Simulation summary

formula, space group, method, result
B2Ir2Zn, I4/mmm, DFT-PBEsol, electron–phonon coupling constant times mean square phonon energy 150 meV²; logarithmically averaged phonon energy ħω_log 17.1 meV
SrZnIn3, I4mm, DFT (r2SCAN), electron–phonon coupling constant times mean square phonon energy 41.8 meV²; logarithmic moment ω_log of the Eliashberg spectral function at the r2SCAN level 10.0 meV